First-principles data

Ru(0001) surface covered by disordered RuO2 with 3.8 OH/nm² (Ru native-oxide model), reaction [C2H3O2]* + HfCl4 → Cl* + [C2H3O2]HfCl3* at a full inhibitor layer of acetic acid (bound by AcOH + OH* → C2H3O2* + H2O; 3.8 per nm²), less one molecule per cell,, surface cell area 1.57 nm², p = 10 Pa | transition-state theory on r²SCAN+rVV10 (remark: not checked against measurements; one patch of a glass that a learned potential made; the product can fall back, so it assumes a further step that takes 1 s; the reference layer relaxed to a lower form; with estimated vibrations) | log10 of net reaction events per site per second at 150 °C, disregarding competing reactions -1.3 | log10 of net reaction events per site per second at 250 °C, disregarding competing reactions -1.1 | log10 of net reaction events per site per second at 350 °C, disregarding competing reactions -1.4
Cu2O(100) model of the Cu native oxide, with 5.6 bridging OH sites per nm², reaction O-H* + Ru(tmm)(CO)3 → O-Ru(CO)3(tmm·H)* (Ru(tmm)(CO)3 = tricarbonyl(trimethylenemethane)ruthenium) at a full inhibitor layer of butanethiol (bound by BuSH + OH* → C4H9S* + H2O; 5.6 per nm²), less one molecule per cell,, surface cell area 1.43 nm², p = 10 Pa | transition-state theory on optB88-vdW//r²SCAN+rVV10 (remark: not checked against measurements; from a constrained structure, not a true saddle; the final products' energy is unknown; with estimated vibrations) | log10 of net reaction events per site per second at 150 °C, disregarding competing reactions -49.3 | log10 of net reaction events per site per second at 250 °C, disregarding competing reactions -40.0 | log10 of net reaction events per site per second at 350 °C, disregarding competing reactions -33.7